{"formula": "(100)-oriented Si0.5Ge0.5 with a 2×1 surface whose dimer atoms each carry one Cl", "case": "etch step (*Ge)2SiCl2 → the surface without it + SiCl2(g) (SiCl2 leaving; once the site has reacted with 1 HCl), at the Si that starts bonded to Cl at 2.05, Cl at 2.07, Ge at 2.40 and Ge at 2.41 Å, whose 2.41 Å bond breaks, whose 2.40 Å bond breaks, 1.22 nm² cell", "xc": "rev-vdW-DF2//r²SCAN+rVV10", "remark": "r2SCAN+rVV10 missed its lab check on desorption; includes the strain of a crowded layer; one random arrangement of the alloy", "reaction energy (to the separated products) [eV]": 1.92, "desorption energy of the gaseous product [eV]": 0.76}